First-principles data

Within PET-OMat-S (machine-learned potential), As3 Ca4 H4 P1 Zn4 (Cm) is found to have a formation energy of -0.68 eV atom⁻¹.
Within PET-OMAD-S (machine-learned potential), As4 Cs8 K1 Na1 Rb2 (Imm2) is found to have a formation energy of -0.31 eV atom⁻¹.
Ru4RhAl5 (P4/m) was studied in HSE06 (remark: doubtful: it includes the strain energy of another functional's geometry), where its formation energy equals -0.96 eV atom⁻¹.
As2 Hf1 Mg1 (R-3m) was studied in r2SCAN (remark: doubtful: it includes the strain energy of another functional's geometry), where its formation energy equals -0.94 eV atom⁻¹.